1. VMo₂WS₈ (P3m1, No. 156), Sb at the S position (Sb_S) (site 4 of 8), on 1 of 24 sublattice sites: r2SCAN+D3(BJ) density of states within about 0.4 eV of the Fermi energy 0.170 states/eV per atom, spin polarisation near the Fermi level -7.87 %, total spin magnetic moment of the cell 3.577 Bohr magnetons, largest atomic spin magnetic moment 1.000 Bohr magnetons
2. L12 Fe3Ga (Pm-3m): AM05 density of states within about 0.4 eV of the Fermi energy 0.702 states/eV per atom, spin polarisation near the Fermi level -21.31 %, largest atomic spin magnetic moment 2.318 Bohr magnetons; vs measured: Fe3Ga (Fm-3m): ordered moment = 1.5 μB (for Fe, 298 K, site A)
3. Ta4MoSSe9 (Cm): rVV10 density of states within about 0.4 eV of the Fermi energy 0.569 states/eV per atom
4. AlGa₃Zn₄Ca₂ (P4̄m2, No. 115), Li at the Zn position (Li_Zn) (site 2 of 3), on 1 of 16 sublattice sites: hybrid DFT (HSE06) density of states within about 0.4 eV of the Fermi energy 0.302 states/eV per atom
5. Al₅GaFe₁₀ (C2, No. 5), neutral Al antisite on the Fe site (Al_Fe) (14-fold site), 32 atoms per supercell: SOGGA11 density of states within about 0.4 eV of the Fermi energy 0.896 states/eV per atom, spin polarisation near the Fermi level -28.27 %, total spin magnetic moment of the cell 32.44 Bohr magnetons, largest atomic spin magnetic moment 2.236 Bohr magnetons
6. ZrHfSeTe₃ (Cm, No. 8), I at the Te position (I_Te) (site 2 of 3), on 1 of 18 sublattice sites: HSE06+D3(BJ) density of states within about 0.4 eV of the Fermi energy 0.217 states/eV per atom
7. BiPdSe (P3m1, No. 156), neutral interstitial N (Nᵢ), 27 atoms per supercell: r2SCAN+SOC density of states within about 0.4 eV of the Fermi energy 0.452 states/eV per atom
8. Rh₅Sc₂P₂ (P4/mmm, No. 123): rVV10 density of states within about 0.4 eV of the Fermi energy 0.527 states/eV per atom
9. Sn2SSe2Te (Imm2): hybrid DFT (HSE06) density of states within about 0.4 eV of the Fermi energy 0.138 states/eV per atom
10. Pt12InSn3 (P4/mmm): r2SCAN+rVV10 density of states within about 0.4 eV of the Fermi energy 0.399 states/eV per atom
11. Mo₂Ta (I4/mmm, No. 139), Pb at the Mo position (Pb_Mo), on 1 of 18 sublattice sites: TASK density of states within about 0.4 eV of the Fermi energy 0.529 states/eV per atom
12. AlTi (I4₁/amd, No. 141), neutral Ti antisite on the Al site (Ti_Al), 36 atoms per supercell: MGGAC density of states within about 0.4 eV of the Fermi energy 0.582 states/eV per atom